Compound  Space group  System  measured  Theory  Result
L11 PtCu  R-3m  -  PtCu (rhombohedral mineral, R-3m): density 15.63 g/cm³ (calculated from X-ray cell)  r²SCAN  mass density 15.77 g/cm3; energy above the lowest-energy combination of other phases -24 meV per atom; cohesion energy 4.97 eV per atom; D(EF) 0.38 per eV per atom
Mn2Zn3Sb4  P-3m1  -  -  r2SCAN+rVV10  mass density 6.78 g/cm3; energy above the lowest-energy combination of other phases 182 meV per atom; cohesion energy 2.52 eV per atom; D(EF) 0.29 per eV per atom
monoclinic SrLa2MnO6  C2  -  -  r2SCAN+U  mass density 5.87 g/cm3; energy above the lowest-energy combination of other phases 58 meV per atom
monoclinic La5Cu2As  P2_1/c  without spin polarization  -  r²SCAN  mass density 6.56 g/cm3; cohesion energy 4.24 eV per atom; D(EF) 1.076 per eV per atom
monoclinic Mg3SbP  P2_1/m  -  -  r2SCAN+rVV10  mass density 3.32 g/cm3; energy above the lowest-energy combination of other phases 50 meV per atom; cohesion energy 2.96 eV per atom
Mg3B2N4  Immm  -  -  r²SCAN  mass density 2.75 g/cm3; energy above the lowest-energy combination of other phases 167 meV per atom; cohesion energy 5.03 eV per atom
monoclinic MgZnBeO3  Cc  -  -  r²SCAN  mass density 4.20 g/cm3; energy above the lowest-energy combination of other phases 68 meV per atom; cohesion energy 5.04 eV per atom
BeSi2O5  C2/m  -  -  r2SCAN+rVV10  mass density 2.43 g/cm3; energy above the lowest-energy combination of other phases 45 meV per atom; cohesion energy 6.48 eV per atom
rhombohedral Sn2GeSi  R3m  -  -  r²SCAN  mass density 5.03 g/cm3; energy above the lowest-energy combination of other phases 76 meV per atom; cohesion energy 3.69 eV per atom
rhombohedral V3CS2  R-3m  -  -  GGA-PBEsol  mass density 5.52 g/cm3; energy above the lowest-energy combination of other phases 28 meV per atom; D(EF) 0.72 per eV per atom
rhombohedral Ca2RuIn  R3m  -  -  r²SCAN  mass density 4.62 g/cm3; energy above the lowest-energy combination of other phases 70 meV per atom; cohesion energy 3.50 eV per atom; D(EF) 0.99 per eV per atom
tetragonal LuCoIn2  I4/mmm  without spin polarization  -  r²SCAN  mass density 9.73 g/cm3; cohesion energy 3.70 eV per atom; D(EF) 0.54 per eV per atom
Mn4C3N  P-6m2  -  -  r²SCAN  mass density 7.26 g/cm3; energy above the lowest-energy combination of other phases 392 meV per atom; cohesion energy 4.90 eV per atom; D(EF) 0.37 per eV per atom
orthorhombic BaAu3GaS4  Pnna  -  -  r²SCAN  mass density 6.39 g/cm3; energy above the lowest-energy combination of other phases 59 meV per atom; cohesion energy 3.83 eV per atom
orthorhombic VPdAu  Imm2  -  -  r²SCAN  mass density 12.67 g/cm3; cohesion energy 4.33 eV per atom; D(EF) 0.32 per eV per atom
orthorhombic Sc2GaB2  Cmmm  -  -  r²SCAN  mass density 4.53 g/cm3; energy above the lowest-energy combination of other phases 85 meV per atom; cohesion energy 5.39 eV per atom; D(EF) 0.28 per eV per atom
Zr6AlGe  P-1  no spin  -  r²SCAN  mass density 6.34 g/cm3; cohesion energy 5.62 eV per atom; D(EF) 0.912 per eV per atom
HfO2  Pbcn  -  HfO2 (tetragonal, P42/nmc): density 10010 kg/m³  r2SCAN+U  mass density 9.51 g/cm3
tetragonal Hf2Ti3Co2Pd13  P4/mmm  -  -  r²SCAN  mass density 11.27 g/cm3; energy above the lowest-energy combination of other phases 59 meV per atom; cohesion energy 5.10 eV per atom; D(EF) 0.18 per eV per atom
Cu4OI2  Ccce  -  -  r2SCAN+rVV10  mass density 6.00 g/cm3; energy above the lowest-energy combination of other phases 165 meV per atom; cohesion energy 3.36 eV per atom
orthorhombic Ti2CN4  Pnma  -  -  r2SCAN+rVV10  mass density 4.11 g/cm3; energy above the lowest-energy combination of other phases 92 meV per atom; cohesion energy 6.35 eV per atom
monoclinic ZrCu3  C2/m  without spin polarization  -  r²SCAN  mass density 8.27 g/cm3; cohesion energy 4.49 eV per atom; D(EF) 0.51 per eV per atom
orthorhombic VMnC  P2_12_12  -  -  r²SCAN  mass density 6.27 g/cm3; energy above the lowest-energy combination of other phases 139 meV per atom; cohesion energy 5.46 eV per atom; D(EF) 0.62 per eV per atom
monoclinic CaMg5Bi3  P2/m  -  -  r²SCAN  mass density 5.05 g/cm3; energy above the lowest-energy combination of other phases 42 meV per atom; cohesion energy 2.38 eV per atom; D(EF) 0.11 per eV per atom